Simulation summary

## C6H4IN3 (No. 43)
r²SCAN+D3(BJ) results
remark: without LO-TO splitting
highest-frequency Γ mode without LO–TO splitting: 3198 cm⁻¹